[r2SCAN meta-GGA] GeSi6C (#160), +0.8% [1-100] uniaxial strain: density of states within about 0.2 eV of the Fermi level = 0.037 states/eV per atom, energy relative to the unstrained cell = 0.593 meV/atom, uniaxial stress, positive in tension = 1.308 GPa